CsBaIrH<sub>6</sub> (No. 216)
functional: vdW-DF
lowest optical phonon at the zone centre (negative if imaginary): 68.62 cm⁻¹

Sc6WSb2 (P-62m)
functional: MACE-MPA-0 (machine-learned potential)
lowest optical phonon at the zone centre (negative if imaginary): 72.90 cm⁻¹

Ca<sub>2</sub>ZnO<sub>3</sub> (No. 71)
functional: MACE-MPA-0 (machine-learned potential)
lowest optical phonon at the zone centre (negative if imaginary): -120.8 cm⁻¹

Pd<sub>2</sub>In (No. 12)
functional: DFT (PBEsol)
lowest optical phonon at the zone centre (negative if imaginary): 92.05 cm⁻¹

Cd<sub>5</sub>S<sub>3</sub>SeTe (No. 44)
functional: Stillinger-Weber (force field)
lowest optical phonon at the zone centre (negative if imaginary): 54.12 cm⁻¹

Sn<sub>2</sub>Se<sub>3</sub> (No. 166)
functional: rVV10
lowest optical phonon at the zone centre (negative if imaginary): 44.23 cm⁻¹

TiNbCAs (No. 164)
functional: PET-MAD-S 1.6 (machine-learned potential)
lowest optical phonon at the zone centre (negative if imaginary): 124.7 cm⁻¹

Zr<sub>3</sub>ZnIn<sub>2</sub> (No. 123)
functional: DFT (PBEsol)
lowest optical phonon at the zone centre (negative if imaginary): 75.39 cm⁻¹

BiNbO<sub>4</sub> (No. 88)
functional: DFT (PBEsol)
lowest optical phonon at the zone centre (negative if imaginary): 70.95 cm⁻¹

Hf2ZrSiC4 (P3m1)
functional: PET-OMat-S (machine-learned potential)
lowest optical phonon at the zone centre (negative if imaginary): 58.59 cm⁻¹

KNaPH (No. 156)
functional: MACE-MPA-0 (machine-learned potential)
lowest optical phonon at the zone centre (negative if imaginary): 79.11 cm⁻¹

NbRhNi<sub>2</sub> (No. 59)
functional: DFT (PBEsol)
lowest optical phonon at the zone centre (negative if imaginary): 136.5 cm⁻¹